DFT results

Ni2RhAl in P4/mmm | r²SCAN | atomic volume: 12.0 Å3/atom
tetragonal lead titanate | HSE06 (remark: doubtful: it relaxed to a cell whose proportions differ from the given one's by over 8%) | theoretical electronic band gap: 3.16 eV
Ge1 Li1 N1 O1 in Pmmn | HSE06 | atomic volume: 8.6 Å3/atom
C2 N3 Nb5 in P-6m2 | PET-OMat-S (machine-learned potential) | atomic volume: 11.4 Å3/atom
Cu1 Rh1 in P4/mmm | r2SCAN+rVV10 | DOS within ~0.2 eV of E_F: 1.001 states/eV per atom | Fermi velocity averaged over the Fermi surface: 3.924 10⁵ m/s | spin polarisation near the Fermi level: -48.41 % | maximum spin magnetic moment on a single atom: 0.865 Bohr magnetons
Mo3 Ta1 W2 in P4mm | r²SCAN | intrinsic resistivity at 300 K: 5.3 uOhm cm
Au3 Cu1 Mg2 Y2 in I4mm | TM | theoretical electronic band gap: 0.00 eV
C2 Ta2 V1 in R-3m | HSE06 | DOS within ~0.2 eV of E_F: 0.266 states/eV per atom